[optB86b-vdW] bilayer of GaSe-type Ga2SSe (S-Ga-Ga-Se from the bottom) on SnS2 in AbC BaaB stacking, stacking written from the bottom layer up, anion sites capitalized, lattice mismatch fully accommodated by strain (remark: not checked against measurements): electrostatic potential of the top vacuum region relative to the bottom one = 272.8 mV, in-plane rigid-layer mode frequency = 16.8 cm^-1, layer-breathing mode (LBM) frequency for rigid layers = 29.2 cm^-1
[r2SCAN ΔSCF on r2SCAN+rVV10 geometries] Si(100)-p(2×2) (clean, buckled dimers), Cl atom (in Cl3W; bonded to W, and to Si of the surface; one of 2 alike) of reacted WCl5 (split into Cl3W (on Si) and 2 × Cl (on Si)), adsorbed at an areal density of 0.85/nm² (remark: not checked against measurements; other products may be lower): Cl 2p3/2 core-electron binding energy shift (ΔCEBE) relative to Cl bound to H in an isolated HCl molecule = -2.54 eV, Cl 2p3/2 BE shift, initial-state part (reference: Cl bonded to H in gas-phase HCl) = 1.16 eV, final-state component ΔE_final of the Cl 2p3/2 shift from Cl bonded to H in HCl gas = -3.70 eV
[DFT-r2SCAN] h-BN (P63/mmc, hexagonal), carbon–nitrogen complex (C_B–N_B), in the -1 charge state, C1 point group, lattice fixed at experiment (remark: the structure may be metastable in r2SCAN): shortest C–N bond length at the defect = 1.283 Å, average distance between the defect N atom and 2 neighboring N atoms = 1.456 Å, net spin magnetic moment = 0 Bohr magnetons
[DFT-r2SCAN] Au at the coincidence interface of Ru(0001) with O-terminated α-quartz SiO2(0001), substituting on the most open Ru site, one solute atom per 0.82 nm², matched at 13:4 surface cells, rotated by 13.9°, SiO2 strained by -0.9% and -0.9% (remark: not checked against measurements; an idealized interface, with no sites tried inside the SiO2): solute binding energy relative to a substitutional site in bulk Ru, negative if bound = -1.11 eV
[HSE06 on r2SCAN geometries] amorphous Ga-Zn-O with Ga:Zn = 1:5, Zn atom (bonded to 4 O; 3.42 Å from the defect) at an O vacancy (charge +2; the missing O was bonded to 4 Zn; nearest metals Zn at 2.1 Å, Zn at 2.6 Å, Zn at 2.7 Å, Zn at 2.8 Å and Zn at 3.4 Å) (remark: such values missed their lab check; a learned potential made the glass; the sign means little, as η is near 1): ⁶⁷Zn quadrupolar coupling constant C_Q = 19.9 MHz
[PBEsol ΔSCF on r2SCAN+rVV10 geometries] clean Rh(111) surface, Cl atom (in Cl3Si; bonded to Si) of the adsorbed product of the step SiCl4 → SiCl3* + Cl*, adsorbed at an areal density of 1.01/nm² (remark: its lab check passed, but had no case like this; the product may have lower forms): Cl 2p3/2 binding energy (referenced to the Fermi level, calibrated to one measured line) = 199.03 eV
[rev-vdW-DF2] Ru(10-11) with one Ru atom 4.4 Å below the surface replaced by Cu: h_Cu above the clean-surface top atomic plane = -4.37 Å, deviation of the copper atom from the regular lattice position = 0.00 Å, r(Cu–nearest Ru) = 2.65 Å, Bader net atomic charge Q(Cu) = 0.07 e, largest shift in a host atom's position = 0.05 Å
[r2SCAN ΔSCF] amorphous In-Ga oxide (In:Ga = 3:1), O atom (neighbours In at 2.11 Å (which has 6 O), In at 2.11 Å (6 O), In at 2.18 Å (6 O), In at 2.50 Å (5 O); 2.36 Å from the defect) at interstitial H (charge -1; as H on metal; nearest metals In at 1.8 Å, In at 2.3 Å, Ga at 2.4 Å, Ga at 2.6 Å and Ga at 2.9 Å) (remark: not checked against measurements; a learned potential made the glass; it may ionize in a larger cell; usually not the lowest form at this charge; without the cell's charged background, about 0.2 eV higher per unit of positive charge): ΔEB(O 1s) with respect to the pristine-film O average = -1.00 eV
[RPBE//r2SCAN+rVV10] α-quartz SiO2(0001) with 9.7 F per nm², after adsorbing 1.4 HF per nm², 1.44 nm² cell (remark: a rebuilt layer, which a real surface needn't reach): surface-modification-induced change in vacuum level relative to the electrostatic potential at the slab center = -0.18 eV
[ωB97M-V//ωB97X-D3(BJ)] gas-phase dissociative ionization e⁻ + MnCp(CO)(NCMe) → MnCp(NCMe)⁺ (rearranged) + CO + 2 e⁻, NCMe: acetonitrile (remark: not checked against measurements; a ground state's spin is unsure): thermochemical threshold at 0 K = 5.43 eV
[DFT-r2SCAN] Al substituting for Si at the coincidence interface of tetragonal MoSi2(110) with Ta-terminated WC-type TaN(0001), one solute atom per 0.71 nm², matched at 4:9 surface cells, rotated by 0.1°, TaN strained by 2.8% and 2.5% (remark: this method missed its lab check; an idealized interface, with no sites tried inside the TaN; the host has moments that may be an artifact; the conductor would break within itself first): Rice-Wang change in work of separation per solute atom, solute on the MoSi2 fracture surface (negative if embrittling) = -0.02 eV, solute-induced change in the work of separation per unit area, with the solute left on the MoSi2 fracture surface = 0.00 J/m^2
[RPBE] lateral Al diffusion within the coincidence-lattice interface of Rh(111) on Ti-terminated TiN(111), coincidence-site match of 16:13 surface cells, θ = 13.9°, TiN strain -0.4%, -0.4% (remark: the same calculation in r2SCAN missed its lab check; an idealized interface; metastable, as the host can rebuild around the defect): Em(Al_Rh–V_Rh) along [-101] = 1.63 eV, Em(Al_Rh–V_Rh) along [1-21] = 1.63 eV
[DFT-r2SCAN] amorphous In-Zn-O with In:Zn = 1:5, O atom (bonded to 1 In and 2 Zn; to 1 In and 3 Zn without the defect; 3.37 Å from the defect) at an O vacancy (charge +2; the missing O was bonded to 3 In and 1 Zn; nearest metals In at 2.3 Å, In at 2.4 Å, In at 2.7 Å, Zn at 2.8 Å and Zn at 3.2 Å) (remark: such values missed their lab check; a learned potential made the glass): ¹⁷O NMR quadrupolar coupling parameter C_Q = 3.02 MHz, quadrupolar asymmetry parameter ηQ = 0.50
[DFT-r2SCAN] amorphous In-Zn-O with In:Zn = 1:3, O atom (bonded to 4 Zn; 2.95 Å from the defect) at interstitial H (charge -1; as a hydroxyl; nearest metals Zn at 2.5 Å, Zn at 2.6 Å, Zn at 2.7 Å, Zn at 2.7 Å and Zn at 2.8 Å) (remark: such values missed their lab check; a learned potential made the glass; it may ionize in a larger cell; metals trap two of the electrons, and in HSE06 such forms are almost never as stable as charge +1; includes a lasting rearrangement of the glass; the sign means little, as η is near 1): ¹⁷O NMR quadrupolar coupling parameter C_Q = -1.34 MHz, quadrupolar asymmetry parameter ηQ = 0.97
[DFT-r2SCAN] Ti2AlN (P63/mmc, hexagonal), vacancy-mediated migration of iridium, substitutional on the Al site, paired with V_Al (remark: this method missed its lab check): Q at fixed vacancy concentration = 0.88 eV
[PBEsol on r2SCAN geometries] In interstitial in a-LaAlO3, charge q = +2, EF − E_VBM = Eg/2, mean of the per-cell minimum-energy sites (remark: not checked against measurements; a learned potential made the glass): solution energy relative to bulk In = 1.51 eV, insertion energy relative to an isolated In atom = -1.21 eV